tetragonal SrTiO₃(001) in a reconstructed, hydroxylated SrO-terminated form with OH shared between two Sr and lattice OH, after Cl substitution of 3.3 OH nm⁻², removal of one surface atom as SrCl2(g), simulation cell with a 1.21 nm² cross-section parallel to the surface by HSE06//r2SCAN+rVV10 (remark: not checked against measurements; an upper bound) => minimum removal energy over the sites sampled, any ligands coming from the surface 3.52 eV
GaN(101̄0) with one OH on each top Ga and one H on each top N, after 4.1 OH per nm² are replaced by Br, removal of one surface atom as GaBr3(g), simulation cell with a 0.99 nm² cross-section parallel to the surface by RPBE//r2SCAN+rVV10 (remark: not checked against measurements; an upper bound) => minimum removal energy over the sites sampled, any ligands coming from the surface 4.06 eV
Cl-covered In₀.₅Ga₀.₅As(110) at a coverage of 1.4 Cl atoms/nm², starting from the clean surface, removal of one surface atom as In(g), simulation cell with a 1.46 nm² cross-section parallel to the surface by r2SCAN+rVV10 (remark: not checked against measurements; a rebuilt layer, which a real surface needn't reach; an upper bound; the alloy is an ordered stand-in) => minimum removal energy over the sites sampled, any ligands coming from the surface 4.69 eV
aminated monoclinic HfO₂(001) (3.8 bridging NH₂/nm², 3.8 bridging OH/nm²) after adsorption of 5.7 HF/nm², removal of one surface atom as H2O(g), simulation cell with a 1.05 nm² cross-section parallel to the surface by r2SCAN+rVV10 (remark: not checked against measurements; a rebuilt layer, which a real surface needn't reach; an upper bound; the starting surface has a lower form) => minimum removal energy over the sites sampled, any ligands coming from the surface 1.68 eV
initially bare cubic TaN(100), after replacing 7.8 N per nm² by 2 O each, removal of one surface atom as NO(g), 0.77 nm² cell by RPBE//r2SCAN+rVV10 (remark: not checked against measurements; a rebuilt layer, which a real surface needn't reach; an upper bound; r2SCAN+rVV10's magnetism here may be an artefact; the slab may be too thin; the starting surface has a lower form) => minimum removal energy over the sites sampled, any ligands coming from the surface 8.08 eV
O-covered InP(110) at a coverage of 16.3 O atoms/nm², starting from the clean surface, removal of one surface atom as PO(g), simulation cell with a 1.47 nm² cross-section parallel to the surface by HSE06//r2SCAN+rVV10 (remark: not checked against measurements; a rebuilt layer, which a real surface needn't reach; an upper bound) => minimum removal energy over the sites sampled, any ligands coming from the surface 5.88 eV
Ge(100)-(2×1):H (one H on each dimer atom) with 1.6 H per nm² replaced by F, removal of one surface atom as GeF2(g), simulation cell with a 1.28 nm² cross-section parallel to the surface by rev-vdW-DF2//r2SCAN+rVV10 (remark: not checked against measurements; an upper bound) => minimum removal energy over the sites sampled, any ligands coming from the surface 3.29 eV
(010)-oriented NiSi (Pnma axes, b shortest) with 0.9 oxygen atoms per square nanometer adsorbed on its previously bare surface, removal of one surface atom as NiO(g), simulation cell with a 1.13 nm² cross-section parallel to the surface by r2SCAN+rVV10 (remark: not checked against measurements; a rebuilt layer, which a real surface needn't reach; an upper bound; the starting surface has a lower form) => minimum removal energy over the sites sampled, any ligands coming from the surface 7.83 eV
clean Cu(100) surface after uptake of 15.8 S atoms/nm², removal of one surface atom as Cu(g), simulation cell with a 1.01 nm² cross-section parallel to the surface by rev-vdW-DF2//r2SCAN+rVV10 (remark: not checked against measurements; a rebuilt layer, which a real surface needn't reach; an upper bound) => minimum removal energy over the sites sampled, any ligands coming from the surface 3.72 eV
initially bare rutile GeO2(110), after adsorbing 8.4 HBr per nm², removal of one surface atom as GeBr4(g), 1.07 nm² cell by HSE06//r2SCAN+rVV10 (remark: not checked against measurements; a rebuilt layer, which a real surface needn't reach; an upper bound; sensitive to the slab's thickness) => minimum removal energy over the sites sampled, any ligands coming from the surface 0.09 eV
initially bare diamond(100), with symmetric dimers (2×1), after adsorbing 4.0 HF per nm², removal of one surface atom as CF(g), simulation cell with a 1.01 nm² cross-section parallel to the surface by r2SCAN+rVV10 (remark: not checked against measurements; an upper bound; its electronic state is in doubt; r2SCAN+rVV10's magnetism here may be an artefact) => minimum removal energy over the sites sampled, any ligands coming from the surface 8.41 eV
F-covered GaAs(110) at a coverage of 3.0 F atoms/nm², starting from the clean surface, removal of one surface atom as GaF(g), simulation cell with a 1.35 nm² cross-section parallel to the surface by rev-vdW-DF2//r2SCAN+rVV10 (remark: not checked against measurements; a rebuilt layer, which a real surface needn't reach; an upper bound) => minimum removal energy over the sites sampled, any ligands coming from the surface 1.92 eV
β-Si₃N₄(0001) surface with initial F and NH coverages of 6.0 and 6.0 nm⁻², respectively, after uptake of 1.3 HF per nm², removal of one surface atom as NH3(g), simulation cell with a 1.50 nm² cross-section parallel to the surface by RPBE//r2SCAN+rVV10 (remark: not checked against measurements; a rebuilt layer, which a real surface needn't reach; an upper bound) => minimum removal energy over the sites sampled, any ligands coming from the surface 3.25 eV
initially clean ZrN(100) with 4.8 nm⁻² of N replaced, each by 2 O, removal of one surface atom as NO(g), simulation cell with a 0.84 nm² cross-section parallel to the surface by r2SCAN+rVV10 (remark: not checked against measurements; a rebuilt layer, which a real surface needn't reach; an upper bound) => minimum removal energy over the sites sampled, any ligands coming from the surface 9.86 eV
clean Au(100) surface after uptake of 8.9 F atoms/nm², removal of one surface atom as AuF(g), simulation cell with a 1.34 nm² cross-section parallel to the surface by RPBE//r2SCAN+rVV10 (remark: not checked against measurements; a rebuilt layer, which a real surface needn't reach; an upper bound) => minimum removal energy over the sites sampled, any ligands coming from the surface 1.59 eV
initially bare hexagonal La2O3(0001), after adsorbing 3.3 HF per nm², removal of one surface atom as H2O(g), 1.20 nm² cell by HSE06//r2SCAN+rVV10 (remark: not checked against measurements; a rebuilt layer, which a real surface needn't reach; an upper bound) => minimum removal energy over the sites sampled, any ligands coming from the surface 2.24 eV